Relaxed structures from a DFT study of RuH2(PF3)4 adsorbed on Al/Ru-terminated RuAl(110)

They can include metastable forms and reference structures, such as a clean host or a free molecule. Learned potentials proposed many of the starting structures, and made any amorphous part.

A slab (Al56F12H2P4Ru57), relaxed in rev-vdW-DF2 with the first 56 atoms held:
131
Lattice="14.6617 0 0 -4.8872 12.0953 0 0 0 25" pbc="T T F"
Al 3.665 0 6
Al 10.996 0 6
Ru 1.222 0.864 6
Ru 8.553 0.864 6
Al 6.109 1.728 6
Al 13.44 1.728 6
Ru 3.665 2.592 6
Ru 10.996 2.592 6
Al 1.222 3.456 6
Al 8.553 3.456 6
Ru -1.222 4.32 6
Ru 6.109 4.32 6
Al 3.665 5.184 6
Al 10.996 5.184 6
Ru 1.222 6.048 6
Ru 8.553 6.048 6
Al -1.222 6.912 6
Al 6.109 6.912 6
Ru 3.665 7.776 6
Ru 10.996 7.776 6
Al 1.222 8.639 6
Al 8.553 8.639 6
Ru -1.222 9.503 6
Ru 6.109 9.503 6
Al -3.665 10.367 6
Al 3.665 10.367 6
Ru 1.222 11.231 6
Ru 8.553 11.231 6
Al 0 0 8.116
Al 7.331 0 8.116
Ru 4.887 0.864 8.116
Ru 12.218 0.864 8.116
Al 2.444 1.728 8.116
Al 9.774 1.728 8.116
Ru 0 2.592 8.116
Ru 7.331 2.592 8.116
Al 4.887 3.456 8.116
Al 12.218 3.456 8.116
Ru 2.444 4.32 8.116
Ru 9.774 4.32 8.116
Al 0 5.184 8.116
Al 7.331 5.184 8.116
Ru -2.444 6.048 8.116
Ru 4.887 6.048 8.116
Al 2.444 6.912 8.116
Al 9.774 6.912 8.116
Ru 0 7.776 8.116
Ru 7.331 7.776 8.116
Al -2.444 8.639 8.116
Al 4.887 8.639 8.116
Ru 2.444 9.503 8.116
Ru 9.774 9.503 8.116
Al 0 10.367 8.116
Al 7.331 10.367 8.116
Ru -2.444 11.231 8.116
Ru 4.887 11.231 8.116
Al 3.668 0 10.205
Al 11.007 0.007 10.203
Ru 1.224 0.867 10.21
Ru 8.555 0.858 10.21
Al 6.113 1.735 10.21
Al 13.436 1.721 10.21
Ru 3.663 2.589 10.209
Ru 10.994 2.597 10.21
Al 8.542 3.448 10.203
Al 1.219 3.455 10.204
Ru -1.222 4.317 10.211
Ru 6.099 4.332 10.214
Al 3.654 5.178 10.203
Al 11.003 5.192 10.198
Ru 1.215 6.046 10.205
Ru 8.552 6.039 10.225
Al -1.228 6.911 10.209
Ru 3.675 7.763 10.204
Ru 10.987 7.787 10.204
Al 1.228 8.639 10.209
Ru -1.215 9.504 10.205
Ru 6.11 9.511 10.224
Al -3.654 10.373 10.203
Al 3.659 10.359 10.2
Ru 1.222 11.234 10.211
Ru 8.562 11.22 10.213
Al 6.134 6.931 10.258
Al 8.528 8.619 10.256
Al 0.002 0.018 12.335
Al 7.324 0.013 12.34
Ru 12.214 0.847 12.309
Ru 4.886 0.861 12.3
Al 2.444 1.727 12.343
Al 9.775 1.728 12.336
Ru 0.002 2.593 12.3
Ru 7.336 2.607 12.31
Al 4.886 3.437 12.333
Al 12.225 3.441 12.34
Ru 2.427 4.311 12.299
Ru 9.786 4.313 12.281
Al -0.008 5.187 12.341
Al 7.327 5.193 12.338
Ru 4.848 6.018 12.294
Ru 12.21 6.035 12.302
Al 2.426 6.916 12.312
Al 9.77 6.925 12.298
Ru 0 7.775 12.301
Al -2.426 8.633 12.313
Al 4.893 8.625 12.298
Ru 2.453 9.513 12.302
Ru 9.814 9.532 12.293
Al 0.008 10.363 12.341
Al 7.336 10.356 12.335
Ru -2.428 11.238 12.3
Ru 4.877 11.238 12.284
Ru 7.333 7.774 12.556
H 7.543 6.774 14.041
H 7.138 8.785 14.024
F 4.609 5.876 15.08
F 10.043 9.704 15.14
F 10.653 7.394 15.33
F 4.003 8.177 15.383
Ru 7.326 7.784 15.615
P 5.163 7.186 15.771
P 9.5 8.366 15.78
F 5.635 10.586 16.182
F 6.901 4.667 16.68
F 9.214 5.272 16.703
P 6.8 9.656 16.719
P 7.797 5.965 16.823
F 7.888 10.783 16.946
F 4.664 6.859 17.228
F 10.016 8.618 17.245
F 6.289 9.556 18.211
F 7.757 6.056 18.399

A slab (Al56F12H2P4Ru57), relaxed in rev-vdW-DF2 with the first 56 atoms held:
131
Lattice="14.6617 0 0 -4.8872 12.0953 0 0 0 25" pbc="T T F"
Al 3.665 0 6
Al 10.996 0 6
Ru 1.222 0.864 6
Ru 8.553 0.864 6
Al 6.109 1.728 6
Al 13.44 1.728 6
Ru 3.665 2.592 6
Ru 10.996 2.592 6
Al 1.222 3.456 6
Al 8.553 3.456 6
Ru -1.222 4.32 6
Ru 6.109 4.32 6
Al 3.665 5.184 6
Al 10.996 5.184 6
Ru 1.222 6.048 6
Ru 8.553 6.048 6
Al -1.222 6.912 6
Al 6.109 6.912 6
Ru 3.665 7.776 6
Ru 10.996 7.776 6
Al 1.222 8.639 6
Al 8.553 8.639 6
Ru -1.222 9.503 6
Ru 6.109 9.503 6
Al -3.665 10.367 6
Al 3.665 10.367 6
Ru 1.222 11.231 6
Ru 8.553 11.231 6
Al 0 0 8.116
Al 7.331 0 8.116
Ru 4.887 0.864 8.116
Ru 12.218 0.864 8.116
Al 2.444 1.728 8.116
Al 9.774 1.728 8.116
Ru 0 2.592 8.116
Ru 7.331 2.592 8.116
Al 4.887 3.456 8.116
Al 12.218 3.456 8.116
Ru 2.444 4.32 8.116
Ru 9.774 4.32 8.116
Al 0 5.184 8.116
Al 7.331 5.184 8.116
Ru -2.444 6.048 8.116
Ru 4.887 6.048 8.116
Al 2.444 6.912 8.116
Al 9.774 6.912 8.116
Ru 0 7.776 8.116
Ru 7.331 7.776 8.116
Al -2.444 8.639 8.116
Al 4.887 8.639 8.116
Ru 2.444 9.503 8.116
Ru 9.774 9.503 8.116
Al 0 10.367 8.116
Al 7.331 10.367 8.116
Ru -2.444 11.231 8.116
Ru 4.887 11.231 8.116
Al 3.676 0.007 10.203
Al 10.999 0.001 10.205
Ru 1.224 0.859 10.21
Ru 8.555 0.867 10.209
Al 6.105 1.721 10.21
Al 13.444 1.735 10.21
Ru 3.663 2.597 10.21
Ru 10.994 2.589 10.209
Al 1.211 3.448 10.203
Al 8.55 3.455 10.204
Ru -1.231 4.332 10.214
Ru 6.109 4.317 10.211
Al 3.672 5.192 10.199
Al 10.985 5.178 10.203
Ru 1.221 6.039 10.225
Ru 8.546 6.046 10.205
Al 6.103 6.911 10.209
Ru 3.656 7.787 10.204
Ru 11.005 7.763 10.204
Al 8.559 8.639 10.209
Ru -1.221 9.512 10.224
Ru 6.116 9.504 10.205
Al -3.672 10.359 10.2
Al 3.677 10.374 10.203
Ru 1.231 11.22 10.213
Ru 8.553 11.234 10.211
Al -1.197 6.931 10.258
Al 1.197 8.619 10.256
Al 7.333 0.018 12.334
Al 14.655 0.013 12.339
Ru 4.883 0.847 12.309
Ru 12.217 0.862 12.3
Al 2.444 1.729 12.335
Al 9.775 1.727 12.343
Ru 0.005 2.607 12.31
Ru 7.333 2.594 12.3
Al 4.894 3.442 12.34
Al 12.216 3.438 12.333
Ru 2.455 4.314 12.281
Ru 9.758 4.312 12.299
Al -0.005 5.194 12.339
Al 7.323 5.188 12.341
Ru 4.878 6.036 12.302
Ru 12.178 6.019 12.294
Al 2.438 6.926 12.3
Al 9.756 6.917 12.312
Ru 7.33 7.775 12.301
Al -2.438 8.626 12.298
Al 4.905 8.634 12.313
Ru 2.483 9.533 12.292
Ru 9.783 9.514 12.302
Al 0.005 10.357 12.334
Al 7.339 10.364 12.341
Ru -2.454 11.239 12.284
Ru 4.903 11.238 12.3
Ru 0.002 7.776 12.555
H 0.215 6.781 14.043
H -0.198 8.789 14.02
F 11.94 5.876 15.077
F 2.7 9.725 15.143
F 3.318 7.417 15.334
F 11.327 8.175 15.384
Ru -0.01 7.793 15.614
P -2.171 7.187 15.77
P 2.161 8.384 15.782
F -1.697 10.605 16.143
F -0.417 4.671 16.67
F 1.89 5.298 16.719
P -0.549 9.669 16.706
P 0.465 5.978 16.825
F 0.54 10.791 16.954
F -2.668 6.855 17.227
F 2.674 8.639 17.248
F -1.092 9.575 18.187
F 0.408 6.065 18.402

A slab (Al56F12H2P4Ru57), relaxed in rev-vdW-DF2 with the first 56 atoms held:
131
Lattice="14.6617 0 0 -4.8872 12.0953 0 0 0 25" pbc="T T F"
Al 3.665 0 6
Al 10.996 0 6
Ru 1.222 0.864 6
Ru 8.553 0.864 6
Al 6.109 1.728 6
Al 13.44 1.728 6
Ru 3.665 2.592 6
Ru 10.996 2.592 6
Al 1.222 3.456 6
Al 8.553 3.456 6
Ru -1.222 4.32 6
Ru 6.109 4.32 6
Al 3.665 5.184 6
Al 10.996 5.184 6
Ru 1.222 6.048 6
Ru 8.553 6.048 6
Al -1.222 6.912 6
Al 6.109 6.912 6
Ru 3.665 7.776 6
Ru 10.996 7.776 6
Al 1.222 8.639 6
Al 8.553 8.639 6
Ru -1.222 9.503 6
Ru 6.109 9.503 6
Al -3.665 10.367 6
Al 3.665 10.367 6
Ru 1.222 11.231 6
Ru 8.553 11.231 6
Al 0 0 8.116
Al 7.331 0 8.116
Ru 4.887 0.864 8.116
Ru 12.218 0.864 8.116
Al 2.444 1.728 8.116
Al 9.774 1.728 8.116
Ru 0 2.592 8.116
Ru 7.331 2.592 8.116
Al 4.887 3.456 8.116
Al 12.218 3.456 8.116
Ru 2.444 4.32 8.116
Ru 9.774 4.32 8.116
Al 0 5.184 8.116
Al 7.331 5.184 8.116
Ru -2.444 6.048 8.116
Ru 4.887 6.048 8.116
Al 2.444 6.912 8.116
Al 9.774 6.912 8.116
Ru 0 7.776 8.116
Ru 7.331 7.776 8.116
Al -2.444 8.639 8.116
Al 4.887 8.639 8.116
Ru 2.444 9.503 8.116
Ru 9.774 9.503 8.116
Al 0 10.367 8.116
Al 7.331 10.367 8.116
Ru -2.444 11.231 8.116
Ru 4.887 11.231 8.116
Al 11.003 0.008 10.199
Ru 1.215 0.863 10.205
Ru 8.551 0.855 10.225
Al 13.434 1.728 10.209
Ru 3.674 2.58 10.204
Ru 10.987 2.604 10.204
Al 1.228 3.456 10.209
Ru -1.215 4.321 10.205
Ru 6.11 4.328 10.224
Al 3.659 5.176 10.2
Al 11.008 5.19 10.203
Ru 8.562 6.036 10.213
Ru 1.222 6.05 10.211
Al -1.219 6.912 10.205
Al 6.119 6.919 10.203
Ru 3.668 7.77 10.21
Ru 10.999 7.779 10.209
Al 1.226 8.646 10.21
Al 8.549 8.633 10.21
Ru -1.224 9.501 10.209
Ru 6.106 9.508 10.21
Al -3.668 10.367 10.205
Al 3.655 10.36 10.203
Ru 1.212 11.243 10.214
Ru 8.552 11.229 10.211
Al -1.233 12.089 10.203
Al 6.134 1.748 10.258
Al 8.528 3.436 10.256
Al 7.326 0.01 12.339
Al 14.654 0.004 12.341
Ru 4.848 0.836 12.294
Ru 12.209 0.852 12.302
Al 2.426 1.733 12.312
Al 9.769 1.742 12.299
Ru 0 2.592 12.301
Al 4.893 3.442 12.297
Al 12.236 3.45 12.312
Ru 2.452 4.33 12.302
Ru 9.814 4.349 12.293
Al 0.008 5.18 12.341
Al 7.336 5.173 12.335
Ru -2.428 6.054 12.3
Ru 4.876 6.055 12.283
Al 2.437 6.925 12.339
Al 9.776 6.93 12.335
Ru -0.001 7.774 12.3
Ru 7.327 7.759 12.309
Al -2.443 8.639 12.343
Al 4.887 8.64 12.335
Ru 2.448 9.519 12.31
Ru 9.776 9.506 12.3
Al -0.002 10.349 12.334
Al 7.338 10.353 12.339
Ru -2.46 11.224 12.299
Ru 4.898 11.226 12.282
Ru 7.332 2.592 12.557
H 7.538 1.595 14.044
H 7.136 3.606 14.024
F 4.603 0.703 15.087
F 10.046 4.521 15.135
F 10.649 2.21 15.335
F 4 3.007 15.376
Ru 7.324 2.608 15.615
P 5.158 2.016 15.772
P 9.498 3.187 15.779
F 5.617 5.396 16.21
F 9.191 0.064 16.659
P 6.804 4.481 16.722
F 1.979 11.605 16.72
P 7.794 0.789 16.822
F 7.886 5.62 16.917
F 4.656 1.699 17.231
F 10.012 3.444 17.245
F 6.333 4.384 18.227
F 7.813 0.893 18.398

A slab (Al56F12H2P4Ru57), relaxed in rev-vdW-DF2 with the first 56 atoms held:
131
Lattice="14.6617 0 0 -4.8872 12.0953 0 0 0 25" pbc="T T F"
Al 3.665 0 6
Al 10.996 0 6
Ru 1.222 0.864 6
Ru 8.553 0.864 6
Al 6.109 1.728 6
Al 13.44 1.728 6
Ru 3.665 2.592 6
Ru 10.996 2.592 6
Al 1.222 3.456 6
Al 8.553 3.456 6
Ru -1.222 4.32 6
Ru 6.109 4.32 6
Al 3.665 5.184 6
Al 10.996 5.184 6
Ru 1.222 6.048 6
Ru 8.553 6.048 6
Al -1.222 6.912 6
Al 6.109 6.912 6
Ru 3.665 7.776 6
Ru 10.996 7.776 6
Al 1.222 8.639 6
Al 8.553 8.639 6
Ru -1.222 9.503 6
Ru 6.109 9.503 6
Al -3.665 10.367 6
Al 3.665 10.367 6
Ru 1.222 11.231 6
Ru 8.553 11.231 6
Al 0 0 8.116
Al 7.331 0 8.116
Ru 4.887 0.864 8.116
Ru 12.218 0.864 8.116
Al 2.444 1.728 8.116
Al 9.774 1.728 8.116
Ru 0 2.592 8.116
Ru 7.331 2.592 8.116
Al 4.887 3.456 8.116
Al 12.218 3.456 8.116
Ru 2.444 4.32 8.116
Ru 9.774 4.32 8.116
Al 0 5.184 8.116
Al 7.331 5.184 8.116
Ru -2.444 6.048 8.116
Ru 4.887 6.048 8.116
Al 2.444 6.912 8.116
Al 9.774 6.912 8.116
Ru 0 7.776 8.116
Ru 7.331 7.776 8.116
Al -2.444 8.639 8.116
Al 4.887 8.639 8.116
Ru 2.444 9.503 8.116
Ru 9.774 9.503 8.116
Al 0 10.367 8.116
Al 7.331 10.367 8.116
Ru -2.444 11.231 8.116
Ru 4.887 11.231 8.116
Al 11.003 0.008 10.199
Ru 1.215 0.863 10.205
Ru 8.551 0.855 10.225
Al 13.434 1.728 10.209
Ru 3.674 2.58 10.204
Ru 10.987 2.604 10.204
Al 1.228 3.456 10.209
Ru -1.215 4.321 10.205
Ru 6.11 4.328 10.224
Al 3.659 5.175 10.199
Al 11.008 5.19 10.203
Ru 8.562 6.036 10.213
Ru 1.222 6.05 10.211
Al -1.219 6.912 10.205
Al 6.12 6.919 10.203
Ru 3.668 7.77 10.21
Ru 10.998 7.778 10.209
Al 1.226 8.646 10.21
Al 8.549 8.633 10.21
Ru -1.224 9.5 10.209
Ru 6.106 9.508 10.21
Al -3.668 10.367 10.205
Al 3.655 10.36 10.203
Ru 1.212 11.243 10.214
Ru 8.552 11.229 10.211
Al -1.233 12.089 10.203
Al 6.134 1.748 10.257
Al 8.528 3.436 10.257
Al 7.326 0.01 12.338
Al 14.654 0.004 12.341
Ru 4.848 0.835 12.294
Ru 12.209 0.852 12.302
Al 2.426 1.733 12.312
Al 9.769 1.742 12.298
Ru 0 2.592 12.301
Al 4.893 3.442 12.298
Al 12.236 3.45 12.312
Ru 2.452 4.331 12.302
Ru 9.814 4.349 12.293
Al 0.008 5.18 12.341
Al 7.336 5.173 12.336
Ru -2.428 6.055 12.3
Ru 4.876 6.054 12.283
Al 2.437 6.925 12.339
Al 9.776 6.93 12.334
Ru -0.001 7.773 12.3
Ru 7.327 7.759 12.31
Al -2.443 8.639 12.343
Al 4.887 8.64 12.336
Ru 2.448 9.519 12.31
Ru 9.776 9.505 12.3
Al -0.002 10.349 12.334
Al 7.338 10.353 12.339
Ru -2.46 11.224 12.299
Ru 4.898 11.225 12.282
Ru 7.332 2.591 12.557
H 7.535 1.59 14.041
H 7.132 3.602 14.03
F 4.605 0.693 15.1
F 10.049 4.51 15.122
F 10.651 2.201 15.342
F 4.001 2.999 15.363
Ru 7.326 2.601 15.615
P 5.158 2.013 15.772
P 9.499 3.181 15.775
F 5.561 5.323 16.335
F 9.172 0.01 16.582
P 6.823 4.46 16.749
F 1.953 11.61 16.749
P 7.803 0.771 16.806
F 7.872 5.642 16.846
F 4.653 1.712 17.234
F 10.011 3.452 17.239
F 6.488 4.359 18.29
F 7.896 0.879 18.379

A slab (Al56F12H2P4Ru57), relaxed in rev-vdW-DF2 with the first 56 atoms held:
131
Lattice="14.6617 0 0 -4.8872 12.0953 0 0 0 25" pbc="T T F"
Al 3.665 0 6
Al 10.996 0 6
Ru 1.222 0.864 6
Ru 8.553 0.864 6
Al 6.109 1.728 6
Al 13.44 1.728 6
Ru 3.665 2.592 6
Ru 10.996 2.592 6
Al 1.222 3.456 6
Al 8.553 3.456 6
Ru -1.222 4.32 6
Ru 6.109 4.32 6
Al 3.665 5.184 6
Al 10.996 5.184 6
Ru 1.222 6.048 6
Ru 8.553 6.048 6
Al -1.222 6.912 6
Al 6.109 6.912 6
Ru 3.665 7.776 6
Ru 10.996 7.776 6
Al 1.222 8.639 6
Al 8.553 8.639 6
Ru -1.222 9.503 6
Ru 6.109 9.503 6
Al -3.665 10.367 6
Al 3.665 10.367 6
Ru 1.222 11.231 6
Ru 8.553 11.231 6
Al 0 0 8.116
Al 7.331 0 8.116
Ru 4.887 0.864 8.116
Ru 12.218 0.864 8.116
Al 2.444 1.728 8.116
Al 9.774 1.728 8.116
Ru 0 2.592 8.116
Ru 7.331 2.592 8.116
Al 4.887 3.456 8.116
Al 12.218 3.456 8.116
Ru 2.444 4.32 8.116
Ru 9.774 4.32 8.116
Al 0 5.184 8.116
Al 7.331 5.184 8.116
Ru -2.444 6.048 8.116
Ru 4.887 6.048 8.116
Al 2.444 6.912 8.116
Al 9.774 6.912 8.116
Ru 0 7.776 8.116
Ru 7.331 7.776 8.116
Al -2.444 8.639 8.116
Al 4.887 8.639 8.116
Ru 2.444 9.503 8.116
Ru 9.774 9.503 8.116
Al 0 10.367 8.116
Al 7.331 10.367 8.116
Ru -2.444 11.231 8.116
Ru 4.887 11.231 8.116
Al 10.994 0 10.211
Ru 1.215 0.856 10.204
Ru 8.548 0.873 10.217
Al 6.09 1.717 10.24
Al 13.435 1.722 10.205
Ru 3.669 2.592 10.208
Ru 10.996 2.592 10.21
Al 1.217 3.458 10.202
Al 8.559 3.461 10.209
Ru -1.224 4.319 10.211
Ru 6.118 4.317 10.204
Al 3.67 5.186 10.204
Al 10.995 5.185 10.208
Ru 1.223 6.047 10.21
Ru 8.553 6.05 10.211
Al -1.222 6.912 10.205
Al 6.11 6.911 10.209
Ru 3.667 7.779 10.207
Ru 10.99 7.778 10.206
Al 1.22 8.639 10.197
Al 8.549 8.638 10.209
Ru -1.228 9.506 10.206
Ru 6.109 9.503 10.211
Al -3.651 10.381 10.234
Al 3.67 10.376 10.202
Ru 1.227 11.238 10.211
Ru 8.554 11.224 10.214
Al 3.662 -0.001 10.275
Al 2.4 1.76 12.243
Ru 12.22 0.862 12.305
Al 9.785 1.73 12.347
Ru -0.025 2.597 12.292
Ru 7.354 2.595 12.296
Al 4.907 3.44 12.297
Al 12.203 3.456 12.342
Ru 2.448 4.331 12.292
Ru 9.776 4.332 12.308
Al 0 5.185 12.336
Al 7.333 5.181 12.337
Ru -2.443 6.049 12.296
Ru 4.89 6.043 12.299
Al 2.452 6.912 12.329
Al 9.777 6.919 12.341
Ru 0.01 7.778 12.289
Ru 7.332 7.77 12.308
Al -2.449 8.641 12.312
Al 4.899 8.637 12.339
Ru 2.461 9.497 12.28
Ru 9.771 9.506 12.295
Al 0.011 10.364 12.265
Al 7.323 10.365 12.343
Ru 4.875 11.234 12.305
Al -4.881 12.094 12.339
Al 7.315 0.007 12.355
Ru 4.878 0.847 12.497
Ru -2.435 11.234 12.462
H 3.321 0.415 13.395
H 5.386 0.29 14.109
F 2.724 3.204 15.141
F -2.181 8.872 15.246
F 0.226 8.887 15.151
Ru 3.914 0.005 15.32
F 5.114 3.165 15.4
P -0.971 9.828 15.576
P 3.866 2.247 15.66
F 0.835 1.116 15.892
F -4.022 10.822 16.044
P -3.034 12.041 16.2
F 1.744 10.902 16.773
P 0.698 12.086 16.797
F 6.615 1.186 16.861
F -0.922 9.469 17.12
F 3.69 2.593 17.192
F 1.782 0.047 17.775
F 0.347 12.032 18.331
